{"formula": "KBeAs", "sg": "C2/m", "xc": "DFT (r2SCAN)", "high-frequency dielectric constant": 5.37, "frequency of the lowest-lying optic mode at the zone centre [cm⁻¹]": 59, "highest zone-centre phonon wavenumber with the longitudinal-optical (LO) correction [cm⁻¹]": 649}
{"formula": "monoclinic SrSnP2Se6", "sg": "P2_1", "xc": "DFT (r2SCAN)", "high-frequency dielectric constant": 7.49}
{"formula": "β-mercury(II) iodate", "xc": "DFT (r2SCAN)", "high-frequency dielectric constant": 4.40}
{"formula": "TlLuSe2", "sg": "R-3m", "xc": "DFT (r2SCAN)", "high-frequency dielectric constant": 7.42, "frequency of the lowest-lying optic mode at the zone centre [cm⁻¹]": 40, "maximum phonon frequency ω_max [cm⁻¹]": 197}
{"formula": "hexagonal NaSiBO4", "sg": "P6_3", "xc": "DFT (r2SCAN)", "high-frequency dielectric constant": 2.54}
{"formula": "rhombohedral rubidium iodate (RbIO3)", "sg": "R3m", "xc": "DFT (r2SCAN)", "high-frequency dielectric constant": 3.31, "frequency of the lowest-lying optic mode at the zone centre [cm⁻¹]": 78, "highest zone-centre phonon wavenumber with the longitudinal-optical (LO) correction [cm⁻¹]": 807, "mean wavenumber of the polar vibrational modes [cm⁻¹]": 95}
{"formula": "tetragonal CaGa2Te4", "sg": "I422", "xc": "DFT (r2SCAN)", "high-frequency dielectric constant": 8.97, "frequency of the lowest-lying optic mode at the zone centre [cm⁻¹]": 51, "highest zone-centre phonon wavenumber with the longitudinal-optical (LO) correction [cm⁻¹]": 236}
{"formula": "monoclinic Pb2SnIF5", "sg": "Cm", "xc": "DFT (r2SCAN)", "high-frequency dielectric constant": 4.23, "frequency of the lowest-lying optic mode at the zone centre [cm⁻¹]": 34, "highest zone-centre phonon wavenumber with the longitudinal-optical (LO) correction [cm⁻¹]": 393, "smallest principal static dielectric constant": 13.88}